MACE-MPA-0 (machine-learned potential) gives the (10-11) surface of LiCo6Ge6 (P6/mmm) (7.5 Å film) a specific surface energy of 1.45 J m⁻². r2SCAN+rVV10 gives Co at the Mn position (Co_Mn) in TiMnRuAl intermetallic (No. 216) (1 out of 8) (remark: doubtful) an electronic density of states near the Fermi level (within about 0.4 eV) of 0.676 states/eV per atom, a spin polarization ratio near the Fermi energy of -44.53 %, a M_tot per cell of 16.41 μB and a largest atomic spin magnetic moment of 3.332 μB. hybrid DFT (HSE06) gives a (10-10) slab of BaNi3 intermetallic (No. 194) (film thickness 10.6 Å) a calculated bandgap energy of 0.00 eV. DFT (PBEsol) predicts that a (101) slab of PdNiSn4 intermetallic (No. 123) (film thickness 3.7 Å) (remark: doubtful) has an electronic density of states near the Fermi level (within about 0.2 eV) of 0.667 states/eV per atom. DFT (r2SCAN) gives disilicon carbide (No. 10) an electronic density of states near the Fermi level (within about 0.4 eV) of 0.104 states/eV per atom. MS0 gives the neutral O interstitial (O_i) in Sc6Sb5Se (No. 12) (36 atoms/cell) an electronic density of states near the Fermi level (within about 0.4 eV) of 0.197 states/eV per atom. PBEsol+DMFT gives a 2D sheet of NbHfS2Te2 (No. 10) (1-layer) a max. long-lived d moment (PM state) of 0.309 μB, a largest instantaneous d-shell magnetic moment of 1.742 μB and a m*/m_band of 1.137. DFT (r2SCAN) gives a neutral In-on-As antisite in In2AsBi (P-4m2) (32-atom cell, from the pure elements) an E_form of 1.33 eV. hybrid DFT (HSE06) gives the (010) surface of Hf2Ti3Ge4 (P21/c) (13.7 Å film) (remark: doubtful: it includes the strain energy of another functional's geometry) a specific surface energy of 2.24 J m⁻². DFT (LDA) predicts that CdAl2Ag3Ba3Ge6 (No. 22) (remark: doubtful: it includes the strain energy of another functional's geometry) has a ΔHf of -0.42 eV/atom. TASK gives a (001) film of Mn4Al3 (about 10 Å thick ({100} on the underlying cubic axes), with Cd for the outermost Al) a net spin moment of 1.88 μ_B/atom. DFT (PBEsol) gives Sc4RhPd3 (P4/mmm) an electronic density of states near the Fermi level (within about 0.4 eV) of 0.678 states/eV per atom.